Computed values

Crystal & Space group & System & Functional & in-plane ρ0 × λ (⊥ c) [10⁻¹⁶ Ω m²] & ρ × λ parallel to the c axis [10⁻¹⁶ Ω m²] \\
\hline
TiTa2 & I4/mmm, #139 & in the TiV2 lattice & PBEsol & 3.275 & 4.484 \\
yttrium monotelluride & P4/nmm, #129 & in the ScTe lattice & PBEsol & 13.81 & 31.16 \\